Simulation summary

YAgS2(100) surface in P2/m, 6.5-Å-thick slab | N12 (remark: doubtful: it includes the strain energy of another functional's geometry) | surface energy 0.27 J/m2
Co2PdNi2(110) surface in I4/mmm, 5.4-Å-thick slab | MACE-MPA-0 (machine-learned potential) | surface energy 2.04 J/m2
BaLa2SnO6 in P21/c, (001) surface, 4.4 Å film | SevenNet-0 (machine-learned potential) | surface energy 1.12 J/m2
BaPtAuBiSb(100) surface in P21/m, 9.8-Å-thick slab | MACE-MPA-0 (machine-learned potential) | surface energy 0.51 J/m2
CaRhSiN(100) surface in P4/nmm, 3.9-Å-thick slab | hybrid DFT (HSE06) (remark: doubtful: it includes the strain energy of another functional's geometry) | surface energy 1.32 J/m2
Pd6Au5In(001) surface in Immm, 12.5-Å-thick slab | hybrid DFT (HSE06) (remark: doubtful: it includes the strain energy of another functional's geometry) | surface energy 1.18 J/m2
Hf2NiSi2(100) surface in P4/mbm, 9.2-Å-thick slab | DFT (r2SCAN) | surface energy 2.17 J/m2
YZnSn2(100) surface in P4/nmm, 8.6-Å-thick slab | PET-MAD-S 1.6 (machine-learned potential) | surface energy 0.96 J/m2
V2AlC (vanadium aluminium carbide) in R3m, (11-20) slab, 4.3-Å-thick slab | hybrid DFT (HSE06) (remark: doubtful: it includes the strain energy of another functional's geometry) | surface energy 2.68 J/m2
NbMoCo4(10-10) surface in P-3m1, 12.1-Å-thick slab | DFT (r2SCAN) (remark: doubtful: it includes the strain energy of another functional's geometry) | surface energy 2.79 J/m2
CoFe(010) surface in Cmme, 7.9-Å-thick slab | DFT (PBEsol) | surface energy 2.66 J/m2
Y2Pd2Cu3 in C2/m, (001) surface, 11.8 Å film | PET-OMat-S (machine-learned potential) | surface energy 1.23 J/m2